GGA-PBE run on Co2NiAl (I4/mmm) finished: volume per atom = 11.4 Å^3/atom
GGA-PBE run on SnGeO4 (I41md) finished: formation energy from the elements = -1.58 eV per atom
RPBE run on CsLaNF (R3m) (remark: without LO-TO splitting) finished: maximum zone-center phonon frequency (no LO-TO splitting) = 398 cm⁻¹
PBE+D3 run on SiGe2N4 (P21/m), Ga_{Si} defect, on 1 of 4 sublattice sites (remark: doubtful: the moment doesn't fit the electron count, so bands are partly filled on this k-mesh) finished: total magnetization of the cell = 0.777 μ_B, largest single-site spin moment (m_max) = 0.213 μ_B
GGA-PBEsol run on SiGe (Pmma), Ta substituting for Si, 1 in 16 finished: unit-cell parameter a = 3.949 Å, length of lattice vector b = 3.946 Å, lattice parameter c = 5.582 Å, average of the 4 shortest interatomic distances from the doping site = 2.508 Å, relative change in volume per atom = 1.432 %
GGA-PBEsol run on YInN2(110) surface (P4/mmm), slab thickness = 7.2 Å (remark: doubtful) finished: density of states within about 0.2 eV of the Fermi energy = 0.081 states/eV per atom
HSE run on SrCaPBr, thin (110)-oriented layer, roughly 9 angstroms thick, using the ordered phase's crystallographic axes, outermost calcium atoms replaced by zinc (remark: doubtful: this k-mesh is coarse for a metal) finished: vacuum work function = 4.32 eV
GGA-PBEsol run on ScZnAlO4 (R3m) finished: m_e* = 0.40 m₀